First-principles data

- scheelite-type YVO₄, (1 0 1) surface plane, 4.6 Å slab: r2SCAN+rVV10 electron affinity (EA) 3.4 eV
- ordered Ge₀.₅Si₀.₅O₂ (Pc, no. 7), (0 1 0) surface plane, 21.2 Å slab: r²SCAN electron affinity (EA) 4.8 eV
- InAlTe₃ (Cc, no. 9), (0 1 0) surface plane, 19.3 Å slab: r²SCAN electron affinity (EA) 4.2 eV
- Pb₂Sn₂SeTe₃ (C2/m, no. 12), (0 1 0) surface plane, 11.1 Å slab: MS1 electron affinity (EA) 4.2 eV